Simulation summary

| formula | system | functional | remark | result |
|---|---|---|---|---|
| clean Mo(110) surface | reaction Mo(NtBu)2(NMe2)2 → Mo(NtBu)2(NMe2)* + NMe2* (Mo(NtBu)2(NMe2)2 = bis(tert-butylimido)bis(dimethylamido)molybdenum), 1.54 nm² of surface per supercell | rev-vdW-DF2//r2SCAN+rVV10 | r2SCAN+rVV10 missed its lab check on barriers | activation energy from the adsorbed state 0.64 eV; ΔE_TS (vs. separated reactants) -4.02 eV |
| H-containing amorphous SiOCN (11 at.% H, simulated as Si40O40N18C10H14) | reaction Si-N + HF → Si-F + H-N of one molecule with one Si-N bond, at the bond with the lowest-energy activated complex found | rev-vdW-DF2 on r2SCAN+rVV10 geometries | barely checked against measurements; the glass is a bond-switching model; probably about 0.2 eV too low, to judge by coupled cluster on molecules; the molecule may have easier ways to react | ΔE‡ relative to the molecule's lowest minimum beside the bond 0.66 eV |
| fluorine-terminated m-HfO2(-111) with a F surface density of 18.3 nm⁻² | ligand transfer F* + BCl3 → Cl* + BFCl2, which hands Cl to a top Hf atom (originally bonded to 5 F and 3 O; already with 1 Cl in place of as many F), periodic surface cell, 1.31 nm² in area | ωB97M-V//r2SCAN+rVV10 | r2SCAN+rVV10 missed its lab check on barriers; a lower path may exist; a surface atom is also pulled from its site; the starting surface has a lower form; the surface is metastable, as it has a lower form | activation barrier relative to the adsorbed state 1.09 eV; apparent activation barrier relative to the separated reactants 0.63 eV; reverse barrier from the adsorbed products 1.00 eV; effective activation energy E_a,eff (largest uphill climb from any state to a later one, desorption included) 1.09 eV |
| AlN(0001) with a mixed 3:1 NH2:NH3 termination, one group on every top Al atom | reaction N-H* + MoOF4 → N-MoF4(OH)*, 1.00 nm² of surface per supercell | rev-vdW-DF2//r2SCAN+rVV10 | r2SCAN+rVV10 missed its lab check on barriers; a lower path may exist; includes a surface proton's move; other bonds change too; the polar slab has an unscreened field | activation energy from the adsorbed state 0.74 eV |
| bare TiN(100) | reaction HfCp2Cl2 → Hf(C5H5)Cl2* + C5H5* (HfCp2Cl2 = dichlorobis(cyclopentadienyl)hafnium), 1.16 nm² cell | RPBE//r2SCAN+rVV10 | r2SCAN+rVV10 missed its lab check on barriers; the path was followed in a higher electronic state | activation energy from the adsorbed state 1.62 eV; ΔE_TS (vs. separated reactants) 1.84 eV |
| fluorinated α-Al2O3(0001), with 15.3 bridging F per nm² | etch step *AlF3 + *O + HF(g) + H2O(g) → *AlF3-F + *O-H + H2O(g) (HF splitting its H-F bond over AlF3 and O, with H2O as the proton's relay), 1.37 nm² cell | rev-vdW-DF2//r2SCAN+rVV10 | not checked against measurements; a lower path may exist; a surface atom is also pulled from its site | activation barrier relative to the adsorbed reactants 3.08 eV; transition state energy E_TS referenced to the free reactants 2.43 eV; reverse barrier from the adsorbed products 3.02 eV |
| α-cristobalite SiO2(101) with 4.9 single silanols per nm² | reaction O-SiH(NMe2)2* + H → O-Si(NMe2)2* + H2 (hydrogen abstraction by a radical; following O-H* + SiH(NMe2)3 → O-SiH(NMe2)2* + HNMe2; the grafted Si is bonded to one O of the surface), 1.63 nm² cell | ωB97M-V//r2SCAN+rVV10 | not checked against measurements | activation barrier relative to the adsorbed state 0.08 eV; relative energy of the transition state (zero = separated reactants) 0.23 eV; reverse barrier from the adsorbed products 0.59 eV; maximum uphill energy along the full pathway through desorption, from any state to any later one 0.23 eV |
| glassy Na2Si2O5 | reaction Si-O + H2O → Si-OH + H-O of one molecule with one Si-O bond, at a representative 1.56 Å Si–O bond, attacked Si coordinated by 4 O, leaving O by 1 Si and 3 Na at 112°, 113° and 144° to the bond | rev-vdW-DF2 on r2SCAN+rVV10 geometries | barely checked against measurements; a learned potential made the glass; other bonds change too; probably about 0.2 eV too low, to judge by coupled cluster on molecules; the search is unsure in glasses with a metal; includes the molecule's move from another atom, where it may react more easily; the attacked bond doesn't fully break | ΔE‡ relative to the molecule's lowest minimum beside the bond 1.45 eV |
| Co(0001) clean surface | reaction MoCl4* → MoCl3* + Cl* (further dissociation; following MoCl5 → MoCl4* + Cl*; the grafted Mo is bonded to seven Co of the surface), slab model with a 0.84 nm² lateral cell | RPBE//r2SCAN+rVV10 | not checked against measurements | activation energy E_a 0.14 eV; activation energy of the reverse reaction 0.04 eV; ΔE‡_overall, largest rise from any state to a subsequent one 0.14 eV |
| bare Cu(111) | reaction [C6H4S]H* + RuO4 → [C6H4S]ORuO2(OH)* at a full inhibitor layer of benzenethiol (bound by PhSH → C6H5S* + ½ H2; 5.4 per nm²), 1.48 nm² cell | optB88-vdW//r2SCAN+rVV10 | not checked against measurements; the adsorbed precursor is ionized, so this holds only at about one per cell | activation energy from the adsorbed state 0.94 eV |
| Ir(111) clean surface | reaction ZnEt* → Zn* + Et* (further dissociation; following ZnEt2 → ZnEt* + Et*; the grafted Zn is bonded to three Ir of the surface), slab model with a 1.02 nm² lateral cell | RPBE//r2SCAN+rVV10 | not checked against measurements | activation energy E_a 0.80 eV; activation energy of the reverse reaction 0.26 eV |
| clean Si(001)-2×1 | reaction SiH2Cl2(g) → SiHCl2* + H* (dissociative adsorption) at neighbouring atoms of two dimers in one row (bare Ge and bare Ge), 2.36 nm² cell | r2SCAN+rVV10 | this method missed its lab check on barriers; a state with two lone dangling bonds may have a lower, spin-polarized form | activation barrier relative to the adsorbed state 0.43 eV; relative energy of the transition state (zero = separated reactants) -0.01 eV; activation energy of the reverse reaction 1.67 eV; ΔE‡_overall, largest rise from any state to a subsequent one 0.43 eV |
| bare W(110) | reaction [C2H3O2]* + MoOCl4 → Cl* + [C2H3O2]MoOCl3* at a full inhibitor layer of acetic acid (bound by AcOH → C2H3O2* + ½ H2; 7.4 per nm²), 1.48 nm² cell | r2SCAN+rVV10 | not checked against measurements; from a constrained structure, not a true saddle; its electronic state is in doubt; the adsorbed precursor is ionized, so this holds only at about one per cell | activation energy from the adsorbed state 4.17 eV |
| Si(100)-(2×1), with one H on each dimer atom | reaction Si-H* + Hf(MeCp)2Me(OMe) → Si-Hf(MeCp)2(OMe)* + CH4 (Hf(MeCp)2Me(OMe) = methoxo(methyl)bis(methylcyclopentadienyl)hafnium), 1.18 nm² cell | r2SCAN+rVV10 | this method missed its lab check on barriers | activation energy from the adsorbed state 1.37 eV; ΔE_TS (vs. separated reactants) 0.69 eV |
| β-phase Si3N4(0001) at coverages of 6.0 NH2 nm⁻² and 6.0 NH nm⁻² | reaction N-SiH2I* + NH2 → N-SiHI* + NH3 (hydrogen abstraction by a radical; following N-H* + SiH2I2 → N-SiH2I* + HI; the grafted Si is bonded to one NH of the surface), simulation box cross-sectional area: 1.50 nm2 | HSE06-D3(BJ)//r2SCAN+rVV10 with a ωB97M-V cluster correction | not checked against measurements | energy barrier relative to the adsorbed reactants 0.20 eV; transition state energy E_TS referenced to the non-interacting reactants -0.02 eV; reverse barrier from the adsorbed products 1.19 eV; maximum rise in energy from any state to a later one on the full reaction and desorption profile 0.31 eV |
| 4H-SiC(0001), with one H on each top Si atom | etch step (*C)3SiH + HF(g) → (*C)2SiHF + *CH (HF breaking the Si-C back bond), 0.98 nm² cell | RPBE//r2SCAN+rVV10 | r2SCAN+rVV10 missed its lab check on barriers; on the hexagonally stacked one of this polytype's two terraces | activation barrier relative to the adsorbed reactants 2.56 eV; transition state energy E_TS referenced to the free reactants 2.57 eV; reverse barrier height 1.51 eV |
| clean Ru(0001) surface | reaction C2H5S* → C2H5* + S* at a full inhibitor layer of ethanethiol (bound by EtSH → C2H5S* + ½ H2; 6.3 per nm²), 1.57 nm² of surface per supercell | rev-vdW-DF2//r2SCAN+rVV10 | r2SCAN+rVV10 missed its lab check on layers' densities and losses; its electronic state is in doubt | reaction barrier 0.80 eV |
| Cl-covered Ge(111) | reaction AsH3(g) + Cl* → AsH2* + HCl(g) (exchange with a surface group; the two bonds swap partners) at a surface Ge atom, 1.25 nm² cell | rev-vdW-DF2//r2SCAN+rVV10 | not checked against measurements | activation barrier relative to the adsorbed state 1.48 eV; relative energy of the transition state (zero = separated reactants) 1.38 eV; reverse barrier from the adsorbed products 1.64 eV; maximum uphill energy along the full pathway through desorption, from any state to any later one 1.48 eV |
| hydroxylated MgO(111) at a bridging OH density of 13.1 nm⁻² | reaction O-H* + Hf(NMe2)4 → O-Hf(NMe2)3* + HNMe2 (first ligand exchange), slab model with a 0.91 nm² lateral cell | HSE06-D3(BJ)//r2SCAN+rVV10 | r2SCAN+rVV10 missed its lab check on barriers; crowded by its periodic images | activation barrier relative to the adsorbed state 0.35 eV; relative energy of the transition state (zero = separated reactants) -0.98 eV; reverse barrier from the adsorbed products 1.24 eV |
| amorphous WO3 with 4.1 OH per nm² (a model of tungsten's native oxide) | reaction C3H9Si* + H2 → C3H10Si + H* at a full inhibitor layer of (dimethylamino)trimethylsilane (bound by SiMe3(NMe2) + H* → SiC3H9* + C2H7N; 2.7 per nm²), 1.46 nm² cell | optB88-vdW//r2SCAN+rVV10 | r2SCAN+rVV10 missed its lab check on layers' densities and losses; a higher saddle may lie on the way; one patch of a glass that a learned potential made | activation energy from the adsorbed state 2.29 eV; ΔE_TS (vs. separated reactants) 2.18 eV |
| hydrogen-covered Si0.25Ge0.75 (001) surface with 2×1 periodicity, apart from the reaction site | reaction Cl* + H* → HCl(g) (recombinative desorption) at the two atoms of one dimer (Si-Cl and Si-H), slab model with a 2.51 nm² lateral cell | HSE06-D3(BJ)//r2SCAN+rVV10 | r2SCAN+rVV10 missed its lab check on barriers; one random arrangement of the alloy | activation energy E_a 2.64 eV; reverse barrier from the adsorbed products 0.00 eV; maximum uphill energy along the full pathway through desorption, from any state to any later one 2.96 eV |
| amorphous Ta2O5 with 4.7 OH per nm² | reaction Hacac → acac* + H* (by O-H scission; Hacac = acetylacetone (enol)), 1.27 nm² cell | optB88-vdW//r2SCAN+rVV10 | r2SCAN+rVV10 missed its lab check on barriers; one patch of a glass that a learned potential made; the slab has a lower form | activation energy from the adsorbed state 0.22 eV; ΔE_TS (vs. separated reactants) -1.23 eV |
| clean (110) surface of RuO2 | reaction SiMe3(NMe2) → SiMe3* + NMe2* (dissociative adsorption), slab model with a 1.18 nm² lateral cell | RPBE//r2SCAN+rVV10 | r2SCAN+rVV10 missed its lab check on barriers; a higher saddle may lie on the way; its electronic state is in doubt; r2SCAN+rVV10's magnetism here may be an artefact | activation barrier relative to the adsorbed state 0.84 eV; relative energy of the transition state (zero = separated reactants) 1.28 eV; activation energy of the reverse reaction 2.19 eV; ΔE‡_overall, largest rise from any state to a subsequent one 1.28 eV |
| non-crystalline sp² BN | reaction B-N + H2 → B-H + H-N of one molecule with one B-N bond, at the bond with the lowest-energy activated complex found | r2SCAN on r2SCAN+rVV10 geometries | barely checked against measurements; the glass is a bond-switching model; probably about 0.2 eV too low, to judge by coupled cluster on molecules; the H passes by way of another atom | ΔE‡ relative to the molecule's lowest minimum beside the bond 0.36 eV |